First-principles data

PBEsol predicts that Ge2Si (Imm2) (at 4 GPa) has a longest Ge–neighbour distance in the first coordination sphere of 2.416 Å and a volumetric strain of -4.544 %.
HSE06@PBE predicts that a nanosheet of GaInSe2 (biaxially strained in plane by +3%) has a calculated minimum direct band gap of 2.037 eV.